Calculations on SiH4 on Si-precovered Rh(111) (9.9 Si/nm²) (lateral cell area: 1.01 nm²) with rev-vdW-DF2 yield a Si-H bond length within the adsorbate of 1.49 Å.
With rev-vdW-DF2, we obtain for SiHN(C(CH3)(NCH(CH3)2))(CH(CH3)2) adsorbed on Ni/Si-terminated NiSi(010) (axes b < a < c) a Si-H bond length within the adsorbate of 1.50 Å.